At the r2SCAN on r2SCAN+rVV10 geometries level, a surface O atom (bonded to H and Hf, and to Ti of the adsorbate; level with the adsorbate-free surface's top heavy atom; one of 2 alike) beside intact adsorbed TiI4 on amorphous HfO₂ with a surface OH density of 6.7 nm⁻² (adsorption density 0.84 nm⁻²) (remark: one small patch, and a learned potential made the glass) shows an atoms-in-molecules (AIM) charge on O in the ground state of -1.31 e and a Bader charge on O in the core-hole state, including the charge of the hole of -0.85 e.
At the r2SCAN on r2SCAN+rVV10 geometries level, a surface O atom (bonded to H and Si, and to Hf of the adsorbate; level with the adsorbate-free surface's top heavy atom) beside the adsorbed product of the step O-HfCl3* + Me2NNH2 → O-HfCl2(NHNMe2)* + HCl (earlier: HfCl4 binds at O-H and loses Cl as HCl) on α-cristobalite SiO₂(101) slab with single (Q3) silanols at a coverage of 4.9 nm⁻² (adsorption density 0.61 nm⁻²) (remark: the product may have lower forms) shows an atoms-in-molecules (AIM) charge on O in the ground state of -1.48 e and a Bader charge on O in the core-hole state, including the charge of the hole of -0.89 e.
According to r2SCAN, a nearest-neighbor Vac_O–Ca_Zr pair in monoclinic ZrO₂ (-2 charge state, on the oxygen site with 3 zirconium neighbors between 2.05 and 2.16 Å) (remark: the vacancy's electrons may be shared out unevenly) has a Bader charge on a single O atom at 3.1 Å from the defect centre of -1.33 e, a Bader charge on a single O atom at 3.3 Å from the defect centre of -1.37 e, a Bader charge on a single Zr atom at 3.4 Å from the defect centre of 2.64 e, a mean Bader charge on 2 O atoms at 3.4 Å from the defect centre of -1.35 e, a Bader charge on a single O atom at 3.5 Å from the defect centre of -1.32 e and a mean Bader charge on 2 O atoms at 3.6 Å from the defect centre of -1.35 e.